| crystal | symmetry | functional | RPA-calculated energy of formation per atom of magnesium [eV] |
|---|---|---|---|
| half-Heusler MgNiBi | F-43m | derived from the RPA on formation and cohesion (on PBEsol's orbitals) | -0.74 |